- interfacial Si dangling bond (O₂Si back-bonds) at the Si(001)/SiO₂ interface, structural model 2, 0.9 Å into the amorphous SiO2 from interface 1, total charge 0, reaction: Si-H + HF → Si-F + H2: RPBE (remark: one path at one site in one model; not checked against measurements) transition-state energy E_TS referenced to the isolated neutral passivated dangling bond and HF(g) 1.61 eV, E_FS relative to isolated neutral passivated site + HF(g) -1.03 eV, energy of the separated products relative to the separated reactants -1.17 eV
- perovskite KNbO3, (001) film at -2% biaxial strain, space group P4mm, pseudocubic axes a ≤ b, single domain at 0 K and fixed strain: PBEsol (remark: the same calculation in r2SCAN+rVV10 missed its lab check; the cell is polar, so this may be a frozen ferroelectric's response; r2SCAN+rVV10 missed a lab check of how strain shifts anatase's soft mode) out-of-plane induced polarization at 1 MV/cm (softer sense) 1.25 μC/cm², out-of-plane energy storage density at 1 MV/cm (softer polarity) 0.63 J/cm³
- the gas-phase dissociative electron attachment e⁻ + SiF3(SH) → SiF3⁻ + SH: B2GP-PLYP-D3(BJ)//ωB97X-D3(BJ) (remark: not checked against measurements) E_th (thermochemical, 0 K) 1.74 eV
- H-transfer step from adsorbed CH₂NH₂ to the W(110) surface, CH₂NH₂* → CHNH₂* + H*: harmonic transition-state theory on rev-vdW-DF2 (remark: this method missed its lab check on barriers) log10 of the rate constant of the forward reaction in s⁻¹ at 200 °C 8.4, log10 of the rate constant of the forward reaction in s⁻¹ at 300 °C 9.2, log10 of the rate constant of the forward reaction in s⁻¹ at 400 °C 9.8, log10 of the reverse rate coefficient in s⁻¹ per surface site at 300 °C, for unit coverages of the reacting species 4.6